{"compound": "amorphous indium zinc oxide with an atomic In:Zn ratio of 5:1", "system": "In atom (bonded to 5 O; to 6 O without the defect; 2.85 Å from the defect) at an O vacancy holding one H (charge +1; as H on metal; the missing O was bonded to 4 In and 1 Zn; nearest metals Zn at 1.9 Å, In at 2.4 Å, In at 2.6 Å, In at 2.8 Å and In at 2.8 Å)", "method": "HSE06 on r2SCAN geometries", "remark": "such values missed their lab check, which had only other elements; a learned potential made the glass", "nuclear quadrupole interaction constant C_Q(¹¹⁵In) [MHz]": 227}